First-principles data

crystal	system	functional	remark	lower limit of log10 of the uptake rate on bare Si over that on SiO2 (500 °C)	lower limit of log10 of the uptake rate on bare Si over that on SiO2 (600 °C)	upper limit of log10 of the uptake rate on bare Si over that on SiO2 (500 °C)	upper limit of log10 of the uptake rate on bare Si over that on SiO2 (600 °C)
unpassivated Si(100) with a p(2×2) asymmetric-dimer structure compared to a-SiO2 with 4.1 OH sites per square nanometer	initial uptake of Si2H6 with no inhibitor, precursor at 10 Pa	transition-state theory on optB88-vdW//r2SCAN+rVV10 (no better than guessing on published processes)	r2SCAN+rVV10 missed its lab check on sticking probabilities; first steps on ideal surfaces, not a film's selectivity; one patch of a glass that a learned potential made; the limits are for a further step that takes 1 s or no time; the slab has a lower form; this approach missed its lab check on selectivity	6.5	5.7	8.3	7.4